Computed values

Within r²SCAN, a gold-on-carbon substitution (AuC) in 3C-SiC (F-43m) (charge +1) (remark: rough, as its electronic state depends on the k-points) is found to have an Au off-site displacement Δr of 0.40 Å.